First-principles data

* PtSb<sub>2</sub>Sr<sub>2</sub> [Cmc2<sub>1</sub>, No. 36]: r2SCAN formation energy -1.05 eV atom⁻¹